{"compound": "Mg4SnSiO8", "space_group": "F-43m", "method": "RPBE", "electron band mass [mₑ]": 0.35}
{"compound": "GeSiW", "space_group": "Pmmn", "system": "(010) face, 8.1 Å film", "method": "LDA", "remark": "doubtful: it includes the strain energy of another functional's geometry", "E_surf [J/m²]": 2.23}
{"compound": "NbO6Sr2Ti", "space_group": "I4/m", "system": "potassium substituting for strontium, 1 in 6", "method": "r²SCAN", "substitution energy [eV]": 1.53}
{"compound": "CdI2-type PtSe2", "system": "two-dimensional structure, 1 layer", "method": "GGA-PBE", "E_vac − E_CBM [eV]": 4.32}